With HSE06-D3(BJ)//r²SCAN+rVV10 with a ωB97M-V cluster correction, we obtain for the etch step (*Si)3Si(OH) + HCl(g) → (*Si)3SiCl + H2O(g) (HCl replacing OH) on OH-Si(111) (every atop Si site bearing one OH) (1.15 nm² cell) (remark: r2SCAN+rVV10 missed its lab check on barriers; a higher saddle may lie on the way; the saddle covers only a later part of the step) an activation energy Ea with respect to the adsorbed reactant state of 0.55 eV. Calculations on the reaction O-Ti(C5H5)(NMe2)2* + O3 → O-Ti(NMe2)2(C5H5O3)* (oxidant's insertion; following O-H* + TiCp(NMe2)3 → O-Ti(C5H5)(NMe2)2* + HNMe2; the grafted Ti is bonded to one O of the surface) on OH-terminated α-cristobalite SiO2(101), 4.9 single SiOH/nm² (1.63 nm² cell) with rev-vdW-DF2//r²SCAN+rVV10 (remark: not checked against measurements; a higher saddle may lie on the way; an electron probably moves on adsorption; one determinant describes ozone poorly; the surface has already gained unpaired spins) yield an energy barrier measured from the adsorbed state of 0.68 eV. With rev-vdW-DF2//r²SCAN+rVV10, we obtain for the etch step (*Ge)2(*GeH)Ge• + HCl(g) → (*Ge)2(*GeH)GeCl + H(g) (the dangling bond taking Cl from HCl) on Ge(100)(2×1) with two H atoms per dimer (one on each Ge) (1.28 nm² cell) (remark: r2SCAN+rVV10 missed its lab check on barriers; semilocal DFT tends to lower or remove radicals' barriers) an activation energy Ea with respect to the adsorbed reactant state of 1.12 eV, an E(TS) − E(separated reactants) of 0.88 eV, a reverse activation barrier with respect to the adsorbed final state of -0.02 eV and an overall energy barrier (largest increase from any state to a subsequent one, including desorption) of 1.17 eV. Calculations on the etch step (*N)2(*NH)SiF + HCl(g) → (*N)2SiClF···*NH2 (HCl adding across the Si-N back bond (to *NH)) on amorphous Si3N4 with 4.3 NH2 and 4.3 NH per nm² (at the Si that starts bonded to F at 1.61, N at 1.70, N at 1.78 and N at 1.82 Å, 1.16 nm² cell) with RPBE//r²SCAN+rVV10 (remark: r2SCAN+rVV10 missed its lab check on barriers; a barrierless path may exist; a higher saddle may lie on the way; a proton is already shared or passed in the adsorbed state; its edge-sharing tetrahedra may be unusually reactive; one patch of a glass that a learned potential made; one site of one small amorphous model; other bonds change too; the surface is metastable, as it has a lower form) yield an activation energy Ea with respect to the adsorbed reactant state of 1.32 eV.